{"formula": "polar Pca2₁ HfO2 containing La on 6.25% of cation sites together with compensating O-site vacancies on 1.56% of O sites", "case": "epitaxially strained to the (111) plane of the polar phase at -1% biaxial strain, in its own lowest-energy orientation, single Hf30La2O63 SQS", "xc": "r2SCAN+rVV10", "ECN of La": 6.5, "mean bond length of lanthanum atoms [Å]": 2.381, "ECN of Hf": 6.6, "mean bond length of hafnium atoms [Å]": 2.123, "ECN of O": 3.3, "mean bond length of oxygen atoms [Å]": 2.128}
{"formula": "PH3 adsorption complex on clean Ru(10-10)", "case": "coverage 1.09 per nm², reacted: split into PH (on Ru) and 2 × H (on Ru), 2 P-H bonds opened", "xc": "rev-vdW-DF2", "remark": "the same calculation in r2SCAN+rVV10 missed its lab check; other products may be lower", "reactive adsorption energy from the gas (negative if exothermic) [eV]": -3.69}
{"formula": "adsorbate-free Pt(111) surface", "case": "ordered monolayer of the carboxylic acid C13H26O2 (R-COOH → RCOO* + ½ H2, R = dodecyl), 5 × 10¹⁴ molecules/cm², 1 per cell", "xc": "rev-vdW-DF2", "remark": "not checked against measurements", "reaction energy per molecule relative to the uncoated surface and gas-phase molecules (negative = favorable) [eV]": -1.15, "areal reaction energy ΔE/A (uncoated surface and gas as reference, ΔE < 0 favorable) [eV/nm²]": -5.7, "surface work function prior to functionalisation [eV]": 5.98}
{"formula": "MoSi2 (moly disilicide)", "sg": "#139", "case": "freestanding (101) thin film (t = 1.19 nm), 12 atomic layers, Si termination top and bottom, bulk-truncated d12(Si–Mo) = 0.99 Å, ordered F adatoms (7.4 nm⁻²) on the top face only, 300 K, I ∥ [1-1-1]", "xc": "r2SCAN meta-GGA", "remark": "not checked against measurements", "ballistic conductance per unit width [G₀/nm]": 3.54, "Sharvin conductance per unit cross section GSh/A [×10¹⁵ S/m²]": 0.231, "ballistic conductance per unit area normalised by its bulk value": 1.71, "CRTA conductivity divided by the bulk value at identical τ": 0.928, "fraction of the adsorbate-free film's ballistic conductance along the same lattice direction": 0.567}